Calculations on tetragonal Co5GaAl4 in P4/mmm with DFT-LDA (remark: doubtful: it includes the strain energy of another functional's geometry) yield a formation energy per atom of -0.62 eV per atom.
With PET-OMat-S (machine-learned potential), we obtain for orthorhombic Fe4Co2PtNi3 in Amm2 (at 3 GPa) an average volume per atom of 11.5 Å^3/atom.